formula, symmetry, theory, result
RbHoGeS3, P21/m, r²SCAN+rVV10, Ge–S nearest-neighbor distance 2.31 Å; Ho–S nearest-neighbor distance 2.68 Å; Rb–S nearest-neighbor distance 3.31 Å
manganese gallium protactinium oxide (MnGaPaO5), C2/c, r²SCAN+U, Ga–O nearest-neighbor distance 1.93 Å; Mn–O nearest-neighbor distance 2.01 Å; Pa–O nearest-neighbor distance 2.08 Å
Na5VO5, Pbcm, r2SCAN meta-GGA, V–O nearest-neighbor distance 1.71 Å; Na–O nearest-neighbor distance 2.23 Å
YbGa2, P6/mmm, r2SCAN meta-GGA, minimum Ga–Ga interatomic distance 2.50 Å; Yb–Ga nearest-neighbor distance 3.13 Å